Simulation summary

DFT-r2SCAN predicts that Pt2PbTe (P-6m2) has a bulk modulus B of 118 GPa.
DFT-r2SCAN predicts that MgZn2AlN3 (R3m) has a bulk modulus B of 158 GPa.
DFT-r2SCAN gives LaBN2 (P-1) a bulk modulus B of 128 GPa.
r²SCAN+rVV10 gives Mo$_6$K$_2$Se$_3$S$_3$ (P$\bar{3}$) a bulk modulus B of 42 GPa.
DFT-r2SCAN gives gallium vanadate (P$\bar{1}$) a bulk modulus B of 104 GPa.
DFT-r2SCAN predicts that Y2OsO6 (P42/mnm) has a bulk modulus B of 168 GPa.
DFT-r2SCAN gives dicalcium aluminate (Pbam) a bulk modulus B of 151 GPa.
DFT-r2SCAN gives PdLiH$_2$ (I4$_1$/amd) a bulk modulus B of 91 GPa.
DFT-r2SCAN gives Ga$_6$Fe$_6$Mn (Immm) a bulk modulus B of 130 GPa.
DFT-r2SCAN gives ordered NiGe$_{0.75}$Si$_{0.25}$ (P2$_1$/m) a bulk modulus B of 156 GPa.
r²SCAN+rVV10 gives Sn$_2$Sr$_3$Se$_5$ (P$\bar{1}$) a bulk modulus B of 40 GPa.
r²SCAN+U gives CaCoSi2O6 (C2/c) a bulk modulus B of 119 GPa.
DFT-r2SCAN predicts that Ti$_2$Li$_2$Ge$_2$O$_9$ (P$\bar{3}$c1) has a bulk modulus B of 122 GPa.
r²SCAN+rVV10 predicts that Sn$_2$Ru$_{10}$Ti$_5$Si$_3$ (C2/m) has a bulk modulus B of 253 GPa.
r²SCAN+U predicts that Mo$_{17}$O$_{24}$ (R$\bar{3}$) has a bulk modulus B of 184 GPa.
DFT-r2SCAN predicts that Ba2SnB6O12 (R-3) has a bulk modulus B of 51 GPa.